First-principles data

Crystal & Space group & Case & Functional & DOS near E$_{F}$ (about ±0.2 eV) [states/eV per atom] \\
\hline
TiSi & Cmmm, #65 & relaxed from orthorhombic Amm2 & TPSS & 0.531 \\